Simulation summary

Calculations on a (010) slab of Ni$_{3}$AgSn$_{2}$Sb (Cm, #8) (8.2 Å film) with PBEsol yield a specific surface energy of 1.10 J/m2.
With HSE06, we obtain for a (010) slab of Cd$_{5}$S$_{3}$SeTe (Imm2, #44) (8.5 Å film) a computed VBM–CBM gap of 1.82 eV.
With PBEsol+SOC, we obtain for Ti$_\text{Ge}$ in alpha-GeTe (1 in 16) a total spin magnetic moment of the cell of 1.999 Bohr magnetons, a maximum local spin moment of 1.428 Bohr magnetons and a maximum absolute site-resolved orbital moment m$_{orb}$ of 0.051 Bohr magnetons.
Calculations on GeBiTe$_{3}$ (P$\bar{3}$1m, #162) with HSE06+D3(BJ) yield an orientationally averaged effective hole mass (harmonic average) of 0.167 m0.
With PET-MAD-S 1.6 (machine-learned potential), we obtain for Sb$_\text{Mo}$ in MoP (P3m1, #156) (1 in 18) a ΔE$_{sub}$ of 4.99 eV.
With r²SCAN+rVV10, we obtain for Li substituting for Cu (site 1 of 3) in CoCu5Sn6 (R-3) (1 in 20) an electronic density of states near the Fermi level (within about 0.4 eV) of 0.428 states/eV per atom.
Calculations on v$_\text{Ti}^{0}$ (site 1 of 5) in Ti$_{5}$Pt$_{4}$NiGe$_{5}$ (Cm, #8) (45-atom cell, from the pure elements) with r²SCAN+rVV10 yield an E$_{form}$ of 4.37 eV.
Calculations on CaZrTi2O7 (C2) with HSE06 yield a unit-cell edge length a of 6.674 Å, a lattice constant b of 9.125 Å and a lattice parameter c of 5.153 Å.
Calculations on a neutral Ag-on-Mg antisite in Mg3Y3AuAgCu (P3) (27-atom cell) with r2SCAN yield a mean outward NN displacement Δr around the defect of -0.029 Å and a maximum host-atom displacement of 0.107 Å.
Calculations on v$_\text{Zn}^{0}$ (4-fold site) in BaZn$_{3}$Ga (I4mm, #107) (25-atom cell) with LDA yield an electronic density of states near the Fermi level (within about 0.4 eV) of 0.538 states/eV per atom.
With r2SCAN, we obtain for Mn$_{4}$Fe$_{4}$Co (I4/mmm, #139) (remark: doubtful: it includes the strain energy of another functional's geometry) a formation energy per atom of 0.23 eV atom⁻¹.
Calculations on a (111) slab of Y$_{3}$Al (Pm$\bar{3}$m, #221) (5.4 Å film) with r²SCAN+rVV10 yield a WF of 3.64 eV.
Calculations on Rh$_\text{Co}$ in Co$_{2}$CuSi$_{2}$ (P4/mbm, #127) (1 in 12) with r2SCAN yield an electronic density of states near the Fermi level (within about 0.4 eV) of 0.312 states/eV per atom.
With PBEsol, we obtain for In substituting for Y in SrY2O4 (Fd-3m) (1 in 8) a ΔE$_{sub}$ of 5.18 eV.
With r²SCAN+D3(BJ)-ATM, we obtain for C$_\text{N}$ (site 8 of 8) in Hf$_{2}$Zr$_{5}$TaN$_{8}$ (P1, #1) (1 in 16) an electronic density of states near the Fermi level (within about 0.4 eV) of 0.258 states/eV per atom.
With PBEsol, we obtain for a (010) slab of Tl$_{4}$SSe (C2/m, #12) (4.4 Å film) an ionization potential (IP) of 4.38 eV.
Calculations on Ag$_{4}$CuIn (P4/mmm, #123) with HSE06 (remark: doubtful) yield an electronic density of states near the Fermi level (within about 0.4 eV) of 0.260 states/eV per atom.
Calculations on a (100) slab of Ca$_{2}$Au$_{2}$Cu (Immm, #71) (8.4 Å film) with AM05 yield a specific surface energy of 1.19 J/m2.
Calculations on a (10$\bar{1}$0) slab of Mn$_{2}$Ge (P$\bar{6}$2m, #189) (5.6 Å film) with PBEsol+DMFT yield a computed VBM–CBM gap of 0.00 eV.
Calculations on Al$_\text{Co}$ in Ti$_{3}$NbRu$_{3}$Co (Amm2, #38) (1 in 4) with PBEsol yield a unit-cell edge length a of 3.060 Å, a lattice constant b of 8.663 Å, a lattice parameter c of 8.645 Å, a mean dopant-site bond length (CN = 14) of 2.836 Å and a relative variation of the volume per atom of 1.009 %.
With PET-OMat-S (machine-learned potential), we obtain for Sb$_\text{Sn}$ in ZrSnSe$_{4}$ (I$\bar{4}$, #82) (1 in 5) a ΔE$_{sub}$ of 1.00 eV.
With HISS, we obtain for a (100) slab of BaMgAg$_{2}$In (I$\bar{4}$m2, #119) (9.0 Å film) (remark: doubtful: it includes the strain energy of another functional's geometry) a specific surface energy of 0.66 J/m2.
Calculations on a (101) slab of Cu$_{2}$Al$_{5}$ (I4/mmm, #139) (8.3 Å film) with r2SCAN yield a specific surface energy of 1.27 J/m2.
Calculations on Hf$_\text{Nb}$ in NbAu$_{2}$ (I4/mmm, #139) (1 in 9) with r²SCAN+D3(BJ)-ATM yield a ΔE$_{sub}$ of -1.01 eV.